Calculated properties

gaseous BI2, name: boron diiodide / G0W0@ωB97X-D3(BJ)//ωB97X-D3(BJ) (remark: not checked against measurements) / binding energy of occupied level 1, counted from the highest, with levels of like energy grouped 8.2 eV / binding energy of occupied level 2, counted from the highest, with levels of like energy grouped 10.0 eV / binding energy of occupied level 3, counted from the highest, with levels of like energy grouped 10.2 eV / binding energy of occupied level 4, counted from the highest, with levels of like energy grouped 11.1 eV / binding energy of occupied level 5, counted from the highest, with levels of like energy grouped 11.4 eV / binding energy of occupied level 6, counted from the highest, with levels of like energy grouped 11.7 eV
gaseous Mo(NtBu)(OH), name: (tert-butylimido)(hydroxo)molybdenum / G0W0@ωB97X-D3(BJ)//ωB97X-D3(BJ) (remark: not checked against measurements) / binding energy of occupied level 1, counted from the highest, with levels of like energy grouped 7.7 eV / binding energy of occupied level 2, counted from the highest, with levels of like energy grouped 8.5 eV / binding energy of occupied level 3, counted from the highest, with levels of like energy grouped 9.5 eV / binding energy of occupied level 4, counted from the highest, with levels of like energy grouped 9.7 eV / binding energy of occupied level 5, counted from the highest, with levels of like energy grouped 11.7 eV / binding energy of occupied level 6, counted from the highest, with levels of like energy grouped 11.9 eV